r²SCAN gives orthorhombic SrAu10Ge2 (Fmmm, no. 69) an ε_2 at 3 eV excluding the intraband (Drude) term of 9.0 and an ε_2 at 5 eV excluding the intraband (Drude) term of 5.4.
r²SCAN predicts that TiV2Ir (F-43m) has an ε_2 at 3 eV excluding the intraband (Drude) term of 20 and an ε_2 at 5 eV excluding the intraband (Drude) term of 12.
r²SCAN predicts that orthorhombic Pd2Au2In3 (Cmmm, no. 65) has an ε_2 at 0.5 eV excluding the intraband (Drude) term of 89, an ε_2 at 0.75 eV excluding the intraband (Drude) term of 49, an ε_2 at 1 eV excluding the intraband (Drude) term of 31, an ε_2 at 1.25 eV excluding the intraband (Drude) term of 17, an ε_2 at 1.5 eV excluding the intraband (Drude) term of 14 and an ε_2 at 2 eV excluding the intraband (Drude) term of 11.
r²SCAN gives orthorhombic La2Au5Al5 (Pmmm, no. 47) an ε_2 at 3 eV excluding the intraband (Drude) term of 11 and an ε_2 at 5 eV excluding the intraband (Drude) term of 7.1.
r2SCAN+rVV10 gives TiTaSe4 (P2/m) an ε_2 at 0.5 eV excluding the intraband (Drude) term of 17, an ε_2 at 0.75 eV excluding the intraband (Drude) term of 11, an ε_2 at 1 eV excluding the intraband (Drude) term of 9.8, an ε_2 at 1.25 eV excluding the intraband (Drude) term of 13, an ε_2 at 1.5 eV excluding the intraband (Drude) term of 14 and an ε_2 at 2 eV excluding the intraband (Drude) term of 5.4.
r²SCAN gives orthorhombic V5Zn (Cmmm, no. 65) an ε_2 at 3 eV excluding the intraband (Drude) term of 20 and an ε_2 at 5 eV excluding the intraband (Drude) term of 8.1.
r²SCAN gives tetragonal LaMg4In15 (P4/mmm, no. 123) an ε_2 at 3 eV excluding the intraband (Drude) term of 6.3 and an ε_2 at 5 eV excluding the intraband (Drude) term of 1.8.
r²SCAN gives orthorhombic Cu3Au8Zn2 (Cmmm, no. 65) an ε_2 at 3 eV excluding the intraband (Drude) term of 8.0 and an ε_2 at 5 eV excluding the intraband (Drude) term of 4.6.